Calculated properties

Q: What does PBEsol give for BaPtZnGa2 (I-4m2) (remark: without LO-TO splitting)?
A: The top optical phonon is 195 cm⁻¹.

Task: estimate the PBEsol result for YZnSn2 (P4/nmm) ((001)-plane biaxial strain: -0.5%) (remark: without LO-TO splitting).
Answer: top optical phonon 189 cm⁻¹